Computed values

Within DFT (r2SCAN), C on O's site near the interface of amorphous SiO2 on amorphous InGaZnO4 (1.2 Å into the amorphous SiO2 from interface 1) (remark: one site in one model; a metastable level in HSE06; a nearby site is lower; a lower state of another sort isn't counted; includes a wider rearrangement of the stack; the same calculation in HSE06 missed its lab check) is found to have a thermodynamic transition level ε(+3/+2) relative to the valence band maximum of amorphous InGaZnO4 of 0.16 eV.